{"formula": "N1 Sr2", "sg": "P-3m1", "xc": "r2SCAN", "enthalpy of formation [eV atom⁻¹]": -0.68}
{"formula": "As2 La3 Si2", "sg": "R-3m", "xc": "r2SCAN+rVV10", "enthalpy of formation [eV atom⁻¹]": -1.34}
{"formula": "Si2TeO7", "sg": "P-1", "xc": "r2SCAN+rVV10", "enthalpy of formation [eV atom⁻¹]": -2.20}
{"formula": "ThCl4", "sg": "I41/a", "xc": "r2SCAN+rVV10", "enthalpy of formation [eV atom⁻¹]": -2.59, "observed": "formation enthalpy = -1186.8 kJ/mol (tetragonal, 298 K)"}
{"formula": "Ca1 P2 Zn1", "sg": "P4/mmm", "xc": "r2SCAN", "enthalpy of formation [eV atom⁻¹]": -0.15}
{"formula": "Al1 H1 Se2", "sg": "Pma2", "xc": "r2SCAN+D4", "enthalpy of formation [eV atom⁻¹]": -0.62}
{"formula": "B1 Br2 Ta2", "sg": "P-3m1", "xc": "r2SCAN+rVV10", "enthalpy of formation [eV atom⁻¹]": -0.89}
{"formula": "Al1 In1 Sr1", "sg": "Pnma", "xc": "r2SCAN", "enthalpy of formation [eV atom⁻¹]": -0.44}
{"formula": "Ca3 Er1 Ga2", "sg": "P2_1/m", "xc": "r2SCAN", "enthalpy of formation [eV atom⁻¹]": -0.44}
{"formula": "Au1 Cl6 Cu1 Rb2", "sg": "I4/mmm", "xc": "r2SCAN+rVV10", "enthalpy of formation [eV atom⁻¹]": -1.36}
{"formula": "YNbCo2Ge2Si2", "sg": "Immm", "xc": "r2SCAN", "enthalpy of formation [eV atom⁻¹]": -0.51}
{"formula": "Ca2 Cl6 Li1 Na1", "sg": "R3", "xc": "r2SCAN", "enthalpy of formation [eV atom⁻¹]": -2.46}
{"formula": "F6 Rb3 Tb1", "sg": "P2_1/c", "xc": "r2SCAN", "enthalpy of formation [eV atom⁻¹]": -3.56}
{"formula": "As2P2S4", "sg": "P21/c", "xc": "r2SCAN", "enthalpy of formation [eV atom⁻¹]": -0.15}
{"formula": "LaRhSi2", "sg": "Cmcm", "xc": "r2SCAN", "enthalpy of formation [eV atom⁻¹]": -0.99}
{"formula": "Al1 Ca1 N3 Si1", "sg": "Cc", "xc": "r2SCAN", "enthalpy of formation [eV atom⁻¹]": -1.53}
{"formula": "NaCuO", "sg": "Cmme", "xc": "HSE06", "enthalpy of formation [eV atom⁻¹]": -0.97}
{"formula": "Ca1 Ga4 Th1", "sg": "P6/mmm", "xc": "PBEsol", "enthalpy of formation [eV atom⁻¹]": -0.58}
{"formula": "Y4GaGe2", "sg": "I-42d", "xc": "r2SCAN", "enthalpy of formation [eV atom⁻¹]": -0.84}
{"formula": "Cr2AlC MAX phase", "xc": "r2SCAN", "enthalpy of formation [eV atom⁻¹]": -0.13}
{"formula": "B2 S1 Zr2", "sg": "P-6m2", "xc": "r2SCAN+rVV10", "enthalpy of formation [eV atom⁻¹]": -1.39}
{"formula": "PbF2", "sg": "Pmn21", "xc": "r2SCAN", "enthalpy of formation [eV atom⁻¹]": -2.53, "observed": "PbF2 (phase not stated): formation enthalpy = -159 kcal/mol, or -2.3 eV/atom (298 K)"}
{"formula": "La2 Rh3 Si5", "sg": "Ibam", "xc": "r2SCAN", "enthalpy of formation [eV atom⁻¹]": -1.00}
{"formula": "Ag1 Cu1 Ga2 O4", "sg": "R-3m", "xc": "r2SCAN", "enthalpy of formation [eV atom⁻¹]": -1.47}